* ZnTe [F-43m], interstitial Fe, with the pure elements as reservoirs: hybrid DFT (HSE06) (remark: a lower state may be missing; a hybrid suits this metal reservoir poorly; not checked against measurements) formation energy with Fermi level in mid gap 1.77 eV, most stable charge with Fermi level in mid gap 1 e, formation energy with Fermi level at valence band top (charge +2) 0.33 eV, formation energy with Fermi level at valence band top (charge +1) 0.61 eV
* zircon-type ZrSiO4, Zn substituting for Si, Δμ_i = 0 for all elements, relative to the elemental phases: rev-vdW-DF2 with HSE06 band edges (remark: not checked against measurements) formation energy with Fermi level in mid gap 6.17 eV, most stable charge with Fermi level in mid gap -2 e
* cubic CdTe, Ir substituting for Cd, Δμ_i = 0 for all elements, relative to the elemental phases: r2SCAN+rVV10 with HSE06 band edges (remark: not checked against measurements) formation energy with Fermi level in mid gap 3.12 eV, most stable charge with Fermi level in mid gap 0.00 e
* cubic ordered Ga0.875Al0.125As [F-43m, cubic], Ni substituting for Ga, atomically ordered alloy, substitution at the 4a Wyckoff site, 4 neighbouring As atoms, average site–As distance 2.46 Å, atoms exchanged with the pure elements: hybrid DFT (HSE06) (remark: a hybrid suits this metal reservoir poorly; not checked against measurements) formation energy with Fermi level in mid gap 1.16 eV, most stable charge with Fermi level in mid gap -1 e, formation energy with Fermi level at valence band top (charge 0) 1.63 eV, formation energy with Fermi level at valence band top (charge -1) 1.90 eV, formation energy with Fermi level at valence band top (charge -2) 3.19 eV
* Al7BN8 [Cm], Ni on Al's site, an ordered alloy, on the 4b site with 4 N neighbours at a mean 1.90 Å, with the pure elements as reservoirs: rev-vdW-DF2 with HSE06 band edges (remark: not checked against measurements) formation energy with Fermi level in mid gap 4.92 eV, most stable charge with Fermi level in mid gap -1 e
* cubic ordered ZnSe0.25S0.75 [P-43m, cubic], C substituting for Se, atomically ordered alloy, each species in equilibrium with its pure elemental phase: rev-vdW-DF2 with HSE06 band edges (remark: not checked against measurements) formation energy with Fermi level in mid gap 4.98 eV, most stable charge with Fermi level in mid gap -1 e
* tetragonal ordered Ga0.5Al0.5Sb [P-4m2, tetragonal], Zr substituting for Al, atomically ordered alloy, each species in equilibrium with its pure elemental phase: r2SCAN+rVV10 with HSE06 band edges (remark: not checked against measurements) formation energy with Fermi level in mid gap 1.13 eV, most stable charge with Fermi level in mid gap 1 e
* tetragonal ordered AlSb0.5As0.5 [P-4m2, tetragonal], H substituting for Sb, atomically ordered alloy, each species in equilibrium with its pure elemental phase: rev-vdW-DF2 with HSE06 band edges (remark: not checked against measurements) formation energy with Fermi level in mid gap 1.67 eV, most stable charge with Fermi level in mid gap 0.00 e
* rhombohedral Bi2Se3, Sr substituting for Bi, Δμ_i = 0 for all elements, relative to the elemental phases: hybrid DFT (HSE06) (remark: not checked against measurements) formation energy with Fermi level in mid gap -3.09 eV, most stable charge with Fermi level in mid gap -1 e, formation energy with Fermi level at valence band top (charge -1) -2.67 eV
* MgZnO2 [Pmc21], Er on Zn's site, an ordered alloy, with the pure elements as reservoirs: rev-vdW-DF2 with HSE06 band edges (remark: the guest's 4f shell is frozen; not checked against measurements) formation energy with Fermi level in mid gap -4.35 eV, most stable charge with Fermi level in mid gap 1 e
* Ga3AlP4 [P-43m], Ag on Ga's site, an ordered alloy, with the pure elements as reservoirs: hybrid DFT (HSE06) (remark: not checked against measurements) formation energy with Fermi level in mid gap 2.60 eV, most stable charge with Fermi level in mid gap -2 e, formation energy with Fermi level at valence band top (charge +1) 3.27 eV, formation energy with Fermi level at valence band top (charge 0) 3.31 eV, formation energy with Fermi level at valence band top (charge -1) 3.88 eV, formation energy with Fermi level at valence band top (charge -2) 4.89 eV
* rhombohedral Bi2Te3 [R-3m], interstitial Mo, with the pure elements as reservoirs: hybrid DFT (HSE06) (remark: a lower state may be missing; a hybrid suits this metal reservoir poorly; not checked against measurements) formation energy with Fermi level in mid gap 1.32 eV, most stable charge with Fermi level in mid gap 3 e, formation energy with Fermi level at valence band top (charge +3) 0.02 eV, formation energy with Fermi level at valence band top (charge +1) 1.69 eV, formation energy with Fermi level at valence band top (charge 0) 2.53 eV
* cubic ordered AlSb0.125As0.875 [F-43m, cubic], O substituting for As, ordered alloy, Wyckoff 24g, coordinated by 4 Al at an average 2.47 Å, chemical potentials set to the elemental phases (all Δμ = 0): hybrid DFT (HSE06) (remark: not checked against measurements) formation energy with Fermi level in mid gap -1.34 eV, most stable charge with Fermi level in mid gap 1 e, formation energy with Fermi level at valence band top (charge +1) -2.17 eV, formation energy with Fermi level at valence band top (charge -1) -0.16 eV
* GaAl7N8 [Cm], Mn on Al's site, an ordered alloy, on the 4b site with 4 N neighbours at a mean 1.89 Å, with the pure elements as reservoirs: hybrid DFT (HSE06) (remark: a hybrid suits this metal reservoir poorly; not checked against measurements) formation energy with Fermi level in mid gap 2.59 eV, most stable charge with Fermi level in mid gap -1 e, formation energy with Fermi level at valence band top (charge +2) 1.11 eV, formation energy with Fermi level at valence band top (charge +1) 1.75 eV, formation energy with Fermi level at valence band top (charge 0) 2.95 eV, formation energy with Fermi level at valence band top (charge -1) 5.21 eV
* zincblende GaP, Bi substituting for Ga, Δμ_i = 0 for all elements, relative to the elemental phases: r2SCAN with HSE06 band edges (remark: not checked against measurements) formation energy with Fermi level in mid gap 3.20 eV, most stable charge with Fermi level in mid gap 0.00 e
* bixbyite La2O3, Ru interstitial, Δμ_i = 0 for all elements, relative to the elemental phases: hybrid DFT (HSE06) (remark: a lower state may be missing; a hybrid suits this metal reservoir poorly; not checked against measurements) formation energy with Fermi level in mid gap 1.90 eV, most stable charge with Fermi level in mid gap 2 e, formation energy with Fermi level at valence band top (charge +4) -5.98 eV, formation energy with Fermi level at valence band top (charge +3) -4.86 eV, formation energy with Fermi level at valence band top (charge +2) -3.04 eV, formation energy with Fermi level at valence band top (charge +1) 0.27 eV
* wurtzite BeO [P63mc, hexagonal], Ag substituting for Be, Δμ_i = 0 for all elements, relative to the elemental phases: hybrid DFT (HSE06) (remark: not checked against measurements) formation energy with Fermi level in mid gap 7.82 eV, most stable charge with Fermi level in mid gap -1 e, formation energy with Fermi level at valence band top (charge +2) 7.84 eV, formation energy with Fermi level at valence band top (charge +1) 8.13 eV, formation energy with Fermi level at valence band top (charge 0) 9.77 eV, formation energy with Fermi level at valence band top (charge -1) 12.61 eV
* 2H-MoTe2, Fe interstitial, Δμ_i = 0 for all elements, relative to the elemental phases: hybrid DFT (HSE06) (remark: a lower state may be missing; a hybrid suits this metal reservoir poorly; not checked against measurements) formation energy with Fermi level in mid gap 1.25 eV, most stable charge with Fermi level in mid gap 0.00 e, formation energy with Fermi level at valence band top (charge +2) 0.66 eV, formation energy with Fermi level at valence band top (charge +1) 0.81 eV, formation energy with Fermi level at valence band top (charge 0) 1.25 eV, formation energy with Fermi level at valence band top (charge -2) 3.17 eV
* luzonite Ga3AlAs4 [P-43m], S on As's site, an ordered alloy, with the pure elements as reservoirs: r2SCAN with HSE06 band edges (remark: not checked against measurements) formation energy with Fermi level in mid gap -0.22 eV, most stable charge with Fermi level in mid gap 1 e
* α-Sb2Te3, Ar interstitial, Δμ_i = 0 for all elements, relative to the elemental phases: rev-vdW-DF2 with HSE06 band edges (remark: an unsure finite-size correction; a lower state may be missing; not converged with the cell's size; not checked against measurements) formation energy with Fermi level in mid gap 2.12 eV, most stable charge with Fermi level in mid gap 0.00 e
* cubic ordered Mg0.125Zn0.875Se [F-43m, cubic], Ge substituting for Zn, ordered alloy, Wyckoff 4b, NN: 4 Se, d_avg = 2.47 Å, Δμ_i = 0 vs. pure elements: r2SCAN with HSE06 band edges (remark: not checked against measurements) formation energy with Fermi level in mid gap 2.31 eV, most stable charge with Fermi level in mid gap 1 e
* rhombohedral LaAlO3 [R-3c], interstitial Ag, with the pure elements as reservoirs: r2SCAN with HSE06 band edges (remark: a lower state may be missing; not checked against measurements) formation energy with Fermi level in mid gap 8.11 eV, most stable charge with Fermi level in mid gap 1 e
* orthorhombic MoO3, W interstitial, Δμ_i = 0 for all elements, relative to the elemental phases: rev-vdW-DF2 with HSE06 band edges (remark: a lower state may be missing; not checked against measurements) formation energy with Fermi level in mid gap -3.97 eV, most stable charge with Fermi level in mid gap 4 e
* wurtzite CdS, Ca substituting for Cd, Δμ_i = 0 for all elements, relative to the elemental phases: r2SCAN+rVV10 with HSE06 band edges (remark: not checked against measurements) formation energy with Fermi level in mid gap -2.55 eV, most stable charge with Fermi level in mid gap 0.00 e